DFT results

C15 CePt2 was studied in r²SCANh (remark: in its own antiferromagnetic order), where its magnetic moment per atom equals 0.00 μB/atom. Within r²SCAN+D3, tetragonal CsO2 [I4/mmm] (remark: in its own antiferromagnetic order) is found to have a magnetic moment per atom of 0.00 μB/atom. Within revPBE, CsOs2O6 [Fd-3m] is found to have a magnetic moment per atom of 0.00 μB/atom. Mn3Ta2O8 [I4_1/a] was studied in r²SCAN+U (remark: in its own antiferromagnetic order), where its magnetic moment per atom equals 0.00 μB/atom.